| crystal | system | functional | remark | result |
|---|---|---|---|---|
| amorphous SiO2 with 4.1 OH per nm² | reaction O-H* + Ru(tmm)(CO)3 → O-Ru(CO)3(tmm·H)* (Ru(tmm)(CO)3 = tricarbonyl(trimethylenemethane)ruthenium) at a full inhibitor layer of CF3COOH (bound by CF3COOH + OH* → C2O2F3* + H2O; 3.4 per nm²), 1.45 nm² cell, gas at 10 Pa | transition-state theory on ωB97M-V//r2SCAN+rVV10 | not checked against measurements; a higher saddle may lie on the way; from a constrained structure, not a true saddle; one patch of a glass that a learned potential made; the product can fall back, so it assumes a further step that takes 1 s; the slab has a lower form; with estimated vibrations | log10 of the net rate per site in s⁻¹ at 150 °C, ignoring competing reactions -26.3; log10 of the net rate per site in s⁻¹ at 250 °C, ignoring competing reactions -24.0; log10 of the net rate per site in s⁻¹ at 350 °C, ignoring competing reactions -22.5 |
| a-Al₂O₃ with a surface OH coverage of 7.2 per nm² | reaction O-H* + Ru(EtCp)(dmpd) → O-Ru(dmpd)* + EtCpH (Ru(EtCp)(dmpd) = (2,4-dimethylpentadienyl)(ethylcyclopentadienyl)ruthenium), 10 Pa gas pressure, 1.11 nm² cell | transition-state theory on r2SCAN+rVV10 | this method missed its lab check on sticking probabilities; crowded by its periodic images; one patch of a glass that a learned potential made; the slab has a lower form; with estimated vibrations | log10 of the net rate per site in s⁻¹ at 150 °C, ignoring competing reactions -17.9; log10 of the net rate per site in s⁻¹ at 250 °C, ignoring competing reactions -14.4; log10 of the net rate per site in s⁻¹ at 350 °C, ignoring competing reactions -12.1; log10 of the net rate per site in s⁻¹ at 450 °C, ignoring competing reactions -10.4 |
| W(110) (clean surface) | reaction AlCl3 → AlCl2* + Cl* at a full inhibitor layer of aniline (bound by aniline → C6H6N* + ½ H2; 2.0 per nm²), less one molecule per cell,, 10 Pa gas pressure, 1.48 nm² cell | transition-state theory on rev-vdW-DF2//r2SCAN+rVV10 | not checked against measurements; the product can fall back, so it assumes a further step that takes 1 s; with estimated vibrations | log10 of the net rate per site in s⁻¹ at 150 °C, ignoring competing reactions 3.0; log10 of the net rate per site in s⁻¹ at 250 °C, ignoring competing reactions 2.5; log10 of the net rate per site in s⁻¹ at 350 °C, ignoring competing reactions 2.1 |
| Mo(110) (clean surface) | reaction Ru(tmm)(CO)3 → C7H5O3Ru* + H* (by C-H scission; Ru(tmm)(CO)3 = tricarbonyl(trimethylenemethane)ruthenium) at a full inhibitor layer of acetylacetone (enol) (bound by Hacac → C5H7O2* + ½ H2; 3.3 per nm²), 10 Pa gas pressure, 1.54 nm² cell | transition-state theory on optB88-vdW//r2SCAN+rVV10 | not checked against measurements; assumes that the H is carried off; with estimated vibrations | log10 of the net rate per site in s⁻¹ at 150 °C, ignoring competing reactions -30.7; log10 of the net rate per site in s⁻¹ at 250 °C, ignoring competing reactions -25.5; log10 of the net rate per site in s⁻¹ at 350 °C, ignoring competing reactions -21.8 |
| amorphous HfO2 with 6.7 OH per nm² | reaction Hf(NEtMe)4 → HfC12H32N4(H)* (in which the surface's O-H bond parts, with what it took from the surface in brackets; Hf(NEtMe)4 = tetrakis(ethylmethylamido)hafnium) at a full inhibitor layer of acetylacetone (enol) (bound by Hacac + OH* → C5H7O2* + H2O; 3.3 per nm²), less one molecule per cell,, 1.19 nm² cell, gas at 10 Pa | transition-state theory on optB88-vdW//r2SCAN+rVV10 | not checked against measurements; a product has no bond to the surface, and might desorb; crowded by its periodic images; one patch of a glass that a learned potential made; the product can fall back, so it assumes a further step that takes 1 s; with estimated vibrations | log10 of the net rate per site in s⁻¹ at 150 °C, ignoring competing reactions -18.1; log10 of the net rate per site in s⁻¹ at 250 °C, ignoring competing reactions -18.5; log10 of the net rate per site in s⁻¹ at 350 °C, ignoring competing reactions -18.8 |
| hydroxylated (-111) surface of monoclinic ZrO₂, with 4.5 bridging OH groups per nm² | reaction O-H* + Si(nPr)(OMe)3 → O-Si(nPr)(OMe)2* + MeOH (Si(nPr)(OMe)3 = trimethoxy(propyl)silane), 10 Pa gas pressure, 1.33 nm² cell | transition-state theory on rev-vdW-DF2//r2SCAN+rVV10 | this method missed its lab check on sticking probabilities; includes a rearrangement of the surface | log10 of the net rate per site in s⁻¹ at 150 °C, ignoring competing reactions 4.3; log10 of the net rate per site in s⁻¹ at 250 °C, ignoring competing reactions 4.3; log10 of the net rate per site in s⁻¹ at 350 °C, ignoring competing reactions 4.0; log10 of the net rate per site in s⁻¹ at 450 °C, ignoring competing reactions 2.9 |
| amorphous Si₃N₄ functionalized with fluorine at 4.3 atoms/nm² and NH at 4.3 groups/nm² | reaction N-H* + Ru(tmm)(CO)3 → N-Ru(CO)3(tmm·H)* (Ru(tmm)(CO)3 = tricarbonyl(trimethylenemethane)ruthenium), 10 Pa gas pressure, 1.16 nm² cell | transition-state theory on HSE06-D3(BJ)//r2SCAN+rVV10 | r2SCAN+rVV10 missed its lab check on sticking probabilities; its edge-sharing tetrahedra may be unusually reactive; one patch of a glass that a learned potential made; the product can fall back, so it assumes a further step that takes 1 s; the saddle may be that of another motion; the slab has a lower form | log10 of the net rate per site in s⁻¹ at 150 °C, ignoring competing reactions -10.4; log10 of the net rate per site in s⁻¹ at 250 °C, ignoring competing reactions -10.3; log10 of the net rate per site in s⁻¹ at 350 °C, ignoring competing reactions -10.8; log10 of the net rate per site in s⁻¹ at 450 °C, ignoring competing reactions -11.2 |
| Cu(111) (clean surface) | reaction Zr(NMe2)4 → Zr(NMe2)3* + NMe2* (Zr(NMe2)4 = tetrakis(dimethylamido)zirconium) at a full inhibitor layer of acetylacetone (enol) (bound by Hacac → C5H7O2* + ½ H2; 2.7 per nm²), 10 Pa gas pressure, 1.48 nm² cell | transition-state theory on rev-vdW-DF2//r2SCAN+rVV10 | not checked against measurements; a higher saddle may lie on the way; a product has no bond to the surface, and might desorb; from a constrained structure, not a true saddle; includes a rearrangement of the surface; the inhibitors move aside, over an unknown barrier; with estimated vibrations | log10 of the net rate per site in s⁻¹ at 150 °C, ignoring competing reactions -11.9; log10 of the net rate per site in s⁻¹ at 250 °C, ignoring competing reactions -10.8; log10 of the net rate per site in s⁻¹ at 350 °C, ignoring competing reactions -10.0 |
| Ru(0001) (clean surface) | reaction RuO4 → RuO4* (between the inhibitors) at a full inhibitor layer of ethanethiol (bound by EtSH → C2H5S* + ½ H2; 6.3 per nm²), 10 Pa gas pressure, 1.57 nm² cell | transition-state theory on r2SCAN+rVV10 | not checked against measurements; each molecule is taken to wait as the bound ion; from a constrained structure, not a true saddle; the adsorbed precursor is ionized, so this holds only at about one per cell; the inhibitors move aside, over an unknown barrier; the top may be a constrained point on the way into the layer; with estimated vibrations | log10 of the net rate per site in s⁻¹ at 150 °C, ignoring competing reactions -0.2; log10 of the net rate per site in s⁻¹ at 250 °C, ignoring competing reactions 2.0; log10 of the net rate per site in s⁻¹ at 350 °C, ignoring competing reactions 3.1 |
| bare TiN(100) | reaction [C2H6N]* + Ru(PhEt)(Et-chd) → [C2H6N]Ru(PhEt)* + Et-chd (Ru(PhEt)(Et-chd) = (1-ethyl-1,4-cyclohexadiene)(ethylbenzene)ruthenium) at a full inhibitor layer of bis(dimethylamino)dimethylsilane (bound by SiMe2(NMe2)2 → SiC4H12N* + C2H6N*; 1.1 per nm²), less one molecule per cell,, 1.78 nm² cell, gas at 10 Pa | transition-state theory on rev-vdW-DF2//r2SCAN+rVV10 | not checked against measurements; from a constrained structure, not a true saddle; its electronic state is in doubt; with estimated vibrations | log10 of the net rate per site in s⁻¹ at 150 °C, ignoring competing reactions -33.9; log10 of the net rate per site in s⁻¹ at 250 °C, ignoring competing reactions -27.7; log10 of the net rate per site in s⁻¹ at 350 °C, ignoring competing reactions -23.4 |
| bare NiAl(110) surface | reaction aniline → NHPh* + H* (by N-H scission), 10 Pa gas pressure, 0.92 nm² cell | transition-state theory on rev-vdW-DF2//r2SCAN+rVV10 | this method missed its lab check on sticking probabilities; assumes that the H is carried off | log10 of the net rate per site in s⁻¹ at 150 °C, ignoring competing reactions 0.4; log10 of the net rate per site in s⁻¹ at 250 °C, ignoring competing reactions 0.2; log10 of the net rate per site in s⁻¹ at 350 °C, ignoring competing reactions 0.2; log10 of the net rate per site in s⁻¹ at 450 °C, ignoring competing reactions 0.2 |
| Si(110) surface with each topmost Si atom capped by one hydrogen atom | reaction Si-H* + MoO2Cl2 → Si-Cl* + MoHO2Cl, 10 Pa gas pressure, 1.25 nm² cell | transition-state theory on r2SCAN+rVV10 | this method missed its lab check on sticking probabilities; with estimated vibrations | log10 of the net rate per site in s⁻¹ at 150 °C, ignoring competing reactions -13.1; log10 of the net rate per site in s⁻¹ at 250 °C, ignoring competing reactions -10.7; log10 of the net rate per site in s⁻¹ at 350 °C, ignoring competing reactions -9.1; log10 of the net rate per site in s⁻¹ at 450 °C, ignoring competing reactions -7.8 |
| amorphous TiO2 with 4.1 OH per nm² | reaction C5H13O2Si* + H* → C3H8 + C2H6O2Si* at a full inhibitor layer of trimethoxy(propyl)silane (bound by Si(nPr)(OMe)3 + H* → SiC5H13O2* + CH4O; 2.0 per nm²), 1.46 nm² cell | transition-state theory on r2SCAN+rVV10 | this method missed its lab check on layers' densities and losses; a higher saddle may lie on the way; one patch of a glass that a learned potential made; other bonds change too; the loss may only thin the layer | log10 of the net rate per site in s⁻¹ at 150 °C, ignoring competing reactions -8.1; log10 of the net rate per site in s⁻¹ at 250 °C, ignoring competing reactions -4.0; log10 of the net rate per site in s⁻¹ at 350 °C, ignoring competing reactions -1.2; log10 of the net rate per site in s⁻¹ at 450 °C, ignoring competing reactions 0.8 |
| a-InGaZnO₄ with a surface OH coverage of 6.9 per nm² | reaction MoO2Cl2 → MoO2Cl* + Cl* at a full inhibitor layer of butanethiol (bound by BuSH + OH* → C4H9S* + H2O; 5.2 per nm²), less one molecule per cell,, 10 Pa gas pressure, 1.16 nm² cell | transition-state theory on HSE06-D3(BJ)//r2SCAN+rVV10 | not checked against measurements; from a constrained structure, not a true saddle; one patch of a glass that a learned potential made; the product can fall back, so it assumes a further step that takes 1 s; the slab has a lower form; the top may be a constrained point on the way into the layer; with estimated vibrations | log10 of the net rate per site in s⁻¹ at 250 °C, ignoring competing reactions -2.0; log10 of the net rate per site in s⁻¹ at 400 °C, ignoring competing reactions -4.5; log10 of the net rate per site in s⁻¹ at 550 °C, ignoring competing reactions -6.0 |
| amorphous Ta2O5 with 4.7 OH per nm² | reaction [C4H9O3P]H* + HfCl4 → [C4H9O3P]HfCl3* + HCl at a full inhibitor layer of butylphosphonic acid (bound by BuPO3H2 + OH* → PC4H10O3* + H2O; 4.7 per nm²), 1.27 nm² cell, gas at 10 Pa | transition-state theory on rev-vdW-DF2//r2SCAN+rVV10 | not checked against measurements; one patch of a glass that a learned potential made; the slab has a lower form; with estimated vibrations | log10 of the net rate per site in s⁻¹ at 150 °C, ignoring competing reactions -9.4; log10 of the net rate per site in s⁻¹ at 250 °C, ignoring competing reactions -7.8; log10 of the net rate per site in s⁻¹ at 350 °C, ignoring competing reactions -6.7 |
| disordered RuO2 layer on Ru(0001), with 3.8 OH per nm² (a model of ruthenium's native oxide) | reaction Ru(tmm)(CO)3 → Ru(tmm)(CO)2* + CO (Ru(tmm)(CO)3 = tricarbonyl(trimethylenemethane)ruthenium), 1.57 nm² cell, gas at 10 Pa | transition-state theory on rev-vdW-DF2//r2SCAN+rVV10 | this method missed its lab check on sticking probabilities; includes a change of the surface's moments; its electronic state is in doubt; one patch of a glass that a learned potential made; other bonds change too; the adsorbed molecule has a nearly broken bond; the adsorbed product is no minimum; with estimated vibrations | log10 of the net rate per site in s⁻¹ at 150 °C, ignoring competing reactions -8.6; log10 of the net rate per site in s⁻¹ at 250 °C, ignoring competing reactions -7.2; log10 of the net rate per site in s⁻¹ at 350 °C, ignoring competing reactions -6.2; log10 of the net rate per site in s⁻¹ at 450 °C, ignoring competing reactions -5.5 |
| amorphous Si₂N₂O substrate exposing 1.7 NH₂, 3.4 OH and 3.4 NH sites per square nanometer | reaction N-H* + SiH4 → N-SiH3* + H2, 10 Pa gas pressure, 1.18 nm² cell | transition-state theory on r2SCAN+rVV10 | this method missed its lab check on sticking probabilities; its edge-sharing tetrahedra may be unusually reactive; one patch of a glass that a learned potential made; the slab has a lower form; with estimated vibrations | log10 of the net rate per site in s⁻¹ at 150 °C, ignoring competing reactions -13.8; log10 of the net rate per site in s⁻¹ at 250 °C, ignoring competing reactions -11.1; log10 of the net rate per site in s⁻¹ at 350 °C, ignoring competing reactions -9.2; log10 of the net rate per site in s⁻¹ at 450 °C, ignoring competing reactions -7.8 |
| amorphous WO₃ with 4.1 OH/nm² (model of the native oxide on W) | reaction O-[C3H9Si]* + Hf(NMe2)4 → O-Hf(NMe2)3* + [C3H9Si]NMe2 (Hf(NMe2)4 = tetrakis(dimethylamido)hafnium) at a full inhibitor layer of (dimethylamino)trimethylsilane (bound by SiMe3(NMe2) + H* → SiC3H9* + C2H7N; 2.7 per nm²), less one molecule per cell,, 10 Pa gas pressure, 1.46 nm² cell | transition-state theory on r2SCAN+rVV10 | not checked against measurements; from a constrained structure, not a true saddle; one patch of a glass that a learned potential made; the constraint may raise the top; with estimated vibrations | log10 of the net rate per site in s⁻¹ at 150 °C, ignoring competing reactions -25.8; log10 of the net rate per site in s⁻¹ at 250 °C, ignoring competing reactions -21.9; log10 of the net rate per site in s⁻¹ at 350 °C, ignoring competing reactions -19.3 |
| AlN(0001) surface terminated by NH₂ on three quarters of the top Al and by NH₃ on the remaining quarter | reaction Mo(MeCp)(CO)2(NO) → Mo(MeCp)(CO)(NO)* + CO (Mo(MeCp)(CO)2(NO) = dicarbonyl(methylcyclopentadienyl)(nitrosyl)molybdenum), 10 Pa gas pressure, 1.00 nm² cell | transition-state theory on HSE06-D3(BJ)//r2SCAN+rVV10 | r2SCAN+rVV10 missed its lab check on sticking probabilities; the polar slab has an unscreened field | log10 of the net rate per site in s⁻¹ at 150 °C, ignoring competing reactions -13.4; log10 of the net rate per site in s⁻¹ at 250 °C, ignoring competing reactions -11.1; log10 of the net rate per site in s⁻¹ at 350 °C, ignoring competing reactions -9.5; log10 of the net rate per site in s⁻¹ at 450 °C, ignoring competing reactions -8.3 |